When the etch step (*O)3SiBr + HF(g) + H2O(g) → (*O)3SiF + HBr(g) + H2O(g) (HF replacing Br, with H2O as the proton's relay) on hydroxylated α-cristobalite SiO₂(101) (4.9 OH/nm², single silanols) (in-plane cell area of 1.63 nm²) is calculated with HSE06-D3(BJ)//r2SCAN+rVV10, the computed thin-slab bandgap (before the etch step, surface states included) is 7.19 eV, the slab valence band maximum (VBM) including surface states, relative to vacuum, before reaction is -8.63 eV, the vacuum-aligned LUMO level of the starting slab is -1.44 eV, the computed Eg (thin slab with surface states, after the step, any gaseous product desorbed) is 7.74 eV, the E_HOMO − E_vac of the slab (after the step, any gaseous product desorbed) is -9.14 eV and the E_LUMO − E_vac of the slab (after the step, any gaseous product desorbed) is -1.40 eV.

When the etch step (*Si)2(*SiH)Si(NH2) + HF(g) + H2O(g) → (*Si)(*SiH)SiF(NH2) + *SiH + H2O(g) (HF breaking the Si-Si back bond, with H2O as the proton's relay) on Si(100)-(2×1) fully covered by NH₂–Si–Si–H dimers, all oriented the same way within the row (in-plane cell area of 1.18 nm²) is calculated with HSE06-D3(BJ)//r2SCAN+rVV10 (remark: its k-points omit Γ, so the gap may be too wide), the computed thin-slab bandgap (before the etch step, surface states included) is 1.96 eV, the slab valence band maximum (VBM) including surface states, relative to vacuum, before reaction is -4.82 eV, the vacuum-aligned LUMO level of the starting slab is -2.86 eV, the computed band gap of the thin slab at the transition state, including surface states is 2.02 eV, the computed Eg (thin slab with surface states, after the step, any gaseous product desorbed) is 2.10 eV and the E_HOMO − E_vac of the slab (after the step, any gaseous product desorbed) is -4.91 eV.